{"formula": "ScInN2", "sg": "R-3m", "case": "+1.5% uniaxial strain along [0001]", "xc": "PET-MAD-S 1.6 (machine-learned potential)", "E_strain [meV/atom]": 2.782, "σ (uniaxial, tension positive) [GPa]": 5.030}
{"formula": "Cd7ZnSe8", "sg": "P3m1", "case": "+3.6% shear strain between [11-20] and [0001]", "xc": "PET-OMat-S (machine-learned potential)", "E_strain [meV/atom]": 1.684, "shearing stress (τ) [GPa]": 0.516}